Mg4Pd5Bi4 [R3m]
functional: r²SCAN
density of states at the Fermi level with spin-orbit coupling: 0.37 per eV per atom